First-principles data

Task: estimate the HSE06 result for substitutional F at the O site in amorphous InGaZnO4 (remark: a learned potential made the glass; not checked against measurements; some sites trap no further electrons; some of its traps are shallow in r2SCAN, and may ionise in a larger cell).
Answer: standard deviation of the (+1/-1) charge transition level over sites 0.39 eV